Computed values

## amorphous mixed oxide of indium, gallium and zinc in the atomic proportions 1:3:2, Ga atom (neighbours O at 1.90, 1.95, 1.98 and 2.03 Å; H at 1.69 Å; nearest metal Zn at 2.82 Å; 1.69 Å from the defect) at an O vacancy holding one H (charge -1; as H on metal; the missing O was bonded to 1 Ga and 3 Zn; nearest metals Ga at 1.6 Å, Zn at 1.6 Å, Ga at 2.0 Å, Ga at 3.2 Å and Ga at 3.3 Å)
LAK ΔSCF on r²SCAN geometries results
remark: not checked against measurements; a learned potential made the glass; it may ionize in a larger cell; metals trap two of the electrons, and in HSE06 such forms are almost never as stable as charge +1; without the cell's charged background, about 0.2 eV higher per unit of positive charge
core-electron binding energy shift ΔCEBE of Ga 2p from the Ga mean in the defect-free film: 0.03 eV

## amorphous gallium-zinc oxide (2:1 Ga:Zn), random atom, pristine
LAK ΔSCF on r²SCAN geometries results
remark: not checked against measurements; a learned potential made the glass
Ga 2p core-level shift (CLS) averaged over 4 sites and referenced to the mean Ga binding energy in the defect-free film: -0.16 eV
ΔBE(Ga 2p) relative to the Ga mean in the defect-free film (min of 4 sites): -0.50 eV
E$_{b}$(Ga 2p, highest of 4 sites) − E$_{b}$(Ga 2p, defect-free film mean): 0.26 eV
1-sigma scatter of the gallium 2p core-electron binding energy shift (ΔCEBE) across 4 sites: 0.31 eV
O 1s core-level shift (CLS) averaged over 16 sites and referenced to the mean O binding energy in the defect-free film: -0.09 eV
ΔBE(O 1s) relative to the O mean in the defect-free film (min of 16 sites): -0.77 eV